DFT results

According to DFT-HSE06, a Zr atom occupying a Ti lattice site in rutile TiO2 (remark: this charge state isn't settled) has a dNN(Zr–O) at q = +2 of 1.97 Å, a Zr dopant offset from the lattice site at q = +2 of 0.50 Å, a dNN(Zr–O) at q = 0 of 2.06 Å and a Zr dopant offset from the lattice site at q = 0 of 0.01 Å.